| formula | space group | theory | remark | net magnetic moment μ [μ_B/atom] |
|---|---|---|---|---|
| NaBiNi2O6 (sodium bismuth nickel oxide) | No. 149 | r2SCAN+rVV10 | - | 0.0 |
| KIF4 | No. 221 | GGA-PBE | - | 0.0 |
| Hf3Ti2Os3 intermetallic | No. 193 | r2SCAN meta-GGA | - | 0.0 |
| GaSBr | No. 156 | r2SCAN+rVV10 | - | 0.0 |
| Ca2B2O5 | No. 2 | r2SCAN meta-GGA | - | 0.0 |
| beta-GaS | P63/mmc | r2SCAN+rVV10 | - | 0.0 |
| BaPbLaFeO6 | Pc | r2SCAN+U | - | 0.0 |
| Na3SmBr6 | R-3 | r2SCAN+rVV10 | 4f moments left out | 0.0 |
| NaTlSe2 (sodium thallium selenide) | No. 166 | HSEsol | - | 0.0 |
| CaC2O5 | No. 167 | r2SCAN meta-GGA | - | 0.0 |
| CaAu2Ga2 intermetallic | No. 129 | r2SCAN meta-GGA | - | 0.0 |
| Rb3Mo2F9 (rubidium molybdenum fluoride) | No. 160 | r2SCAN+U | - | 0.0 |